DFT results

According to DFT-r2SCAN, a (100) slab of Sr2HfO4 (P42/ncm) has a surface energy γ of 1.1 J/m^2.
At the r2SCAN+rVV10 level, cubic BAs (F-43m) (temperature: 150) shows a lattice thermal conductivity along [001] at 150 K obtained by solving the BTE with r2SCAN force constants of 3418.13 W/m-K.
According to DFT-r2SCAN, a (210) slab of HfTcB2 (Pnma) has a surface energy γ of 2.8 J/m^2.
According to DFT-r2SCAN, a (001) slab of Ba3Fe2O6 (I4/mmm) has a surface energy γ of 0.4 J/m^2.
According to r2SCAN+U, SrZnCr(PO4)2 (P-1) has a bulk modulus B of 89 GPa.
At the DFT-PBEsol level, a (10-10) slab of LaPd5 (P6/mmm) shows a surface energy γ of 1.6 J/m^2.
According to DFT-r2SCAN, Ag2ZnSiTe4 (I-4) has a ρ of 5.69 g/cm^3, a decomposition energy (negative if stable) of -7 meV per atom and a cohesive energy E_c of 2.85 eV per atom.
According to DFT-HSE06, Sc2O3 (R-3c) has a theoretical bandgap energy of 6.0 eV. Experiment gives Sc2O3 (Ia-3) a band gap of 5.9 eV (single crystal).
At the DFT-r2SCAN level, a (101) slab of tetragonal Na3PS4 (P-421c) shows an IP of 4.5 eV.
According to derived from AMSET without the carriers' screening of phonons (r2SCAN's bands fitted to HSE06's, with spin-orbit coupling), and from the phonons' Boltzmann equation (r2SCAN), Al2SiSe (I-42d) has a peak p-type ZT at 600 K with the lattice thermal conductivity scaled from 300 K of 0.247.
According to DFT-r2SCAN, K4Nb3O10 (I4/mmm) has a bulk modulus B of 114 GPa.
According to r2SCANh, CuAlSnSe4 (I-4) has a high-frequency dielectric constant ε_∞ of 7.29, a wavenumber of the lowest optical phonon at the Γ point of 69 1/cm and a max. Gamma-point phonon frequency (incl. LO/TO splitting) of 379 1/cm.